Calculated properties

Crystal  Space group  System  Functional  Remark  Result
YMnVSi2  I-4m2  (100) surface, 5.7 Å film  GGA-PBEsol  doubtful  work function Φ 4.1 eV
Y₂RuAgC  P4/mmm  Zr_Y, on 1 of 12 sublattice sites  r2SCAN meta-GGA  -  electronic density of states near the Fermi level (within about 0.4 eV) 0.421 states/eV per atom
Zn8S5SeTe2  P3m1  -  mBEEF  -  calculated largest Eg near the Fermi energy 0.918 eV; calculated HOMO-LUMO energy gap ΔEHL 0.918 eV
Mg2LaPt2  I4/mmm  -  GGA-PBEsol  -  calculated VBM–CBM gap 0.0 eV
CaYIr  F4̄3m  (110) surface, 11.9 Å thick film  N12-SX  -  calculated VBM–CBM gap 0.0 eV
Li₅NBr₂  Immm  (010) surface, 9.0 Å thick film  HSE06 hybrid DFT  -  CBM depth below vacuum 1.6 eV
Fe₂AlGe  Pm3̄m  Ga_Ge (site 1 of 2), on 1 of 8 sublattice sites  GGA-PBEsol  -  substitution energy 0.0 eV
TiCo2  Pnma  -  DFT-LDA  -  electronic density of states near the Fermi level (within about 0.4 eV) 1.049 states/eV per atom; spin polarization near the Fermi level -9.70 %; largest atomic spin magnetic moment 0.255 Bohr magnetons
ZrTiCSe  P6̄m2  neutral Nᵢ, 32-atom simulation cell  HSE06 hybrid DFT  -  electronic density of states near the Fermi level (within about 0.4 eV) 0.239 states/eV per atom
EuHg3  P63/mmc  -  HSE06 hybrid DFT  not the ground state  net spin moment 1.8 μB per atom
BaIrGeO₆  P312  (112̄0) surface, 5.1 Å thick film  r2SCAN meta-GGA  not the ground state  calculated VBM–CBM gap 1.2 eV
La₄YSe₅  I4/m  (001) surface, 9.0 Å thick film  HSE12s  -  calculated VBM–CBM gap 0.0 eV